[DFT (r2SCAN)] amorphous ternary oxide containing indium and zinc in a mole ratio of 2 to 1, O atom (bonded to 3 In and 1 Zn; 1.71 Å from the defect) at an O vacancy holding two H (charge +2; as one H on metal and a hydroxyl; the missing O was bonded to 4 In; nearest metals In at 1.9 Å, In at 2.4 Å, In at 2.5 Å, In at 2.9 Å and Zn at 3.5 Å) (remark: not checked against measurements; a learned potential made the glass; without the cell's charged background, about 0.2 eV higher per unit of positive charge; with the core hole its sign may differ): initial-state O 1s core-level binding energy shift relative to the O average in the defect-free film = -0.13 eV, ΔEB(O 1s, initial state) with respect to the same site in the defect-free cell = 0.10 eV